Computed values

Compound, Symmetry, Functional, Result
HK2NaTe, "P4/mmm, No. 123", r2SCAN+rVV10, mean atoms-in-molecules (AIM) basin volume for K 21.6 Å³; mean atoms-in-molecules (AIM) basin volume for Na 11.9 Å³; mean atoms-in-molecules (AIM) basin volume for H 16.7 Å³; mean atoms-in-molecules (AIM) basin volume for Te 63.6 Å³
PbPdY, "P-62m, No. 189", r2SCAN, mean atoms-in-molecules (AIM) basin volume for Y 16.2 Å³; mean atoms-in-molecules (AIM) basin volume for Pd 24.4 Å³; mean atoms-in-molecules (AIM) basin volume for Pb 27.3 Å³